Q: What does r²SCAN+rVV10 give for the band of the O-H stretch of weakly hydrogen-bonded OH bonded to two Al (the higher in wavenumber of 2 such; one mode per cell) at the reacting site after the step O-SiMe3* + Al2Me6 → O-Al2Me5* + SiMe4 (earlier: SiMe3(NMe2) binds at O-H and loses NMe2 as HNMe2) on OH-terminated α-Al2O3(0001) with 15.3 bridging OH nm⁻² (1.4 nm² cell) (remark: not checked against measurements; the product may have lower forms)?
A: The infrared band strength per cell for out-of-plane polarisation is 30 km/mol.

Task: estimate the r²SCAN+rVV10 result for the band of the antisymmetric Cu-O stretch of O bonded to three Cu (2 modes per cell) at the reacting site after the step RuO4 → RuO3* + O* on pristine Cu(111) slab (0.9 nm² cell) (remark: not checked against measurements; the product may have lower forms).
Answer: infrared band strength per cell for out-of-plane polarisation 0.0 km/mol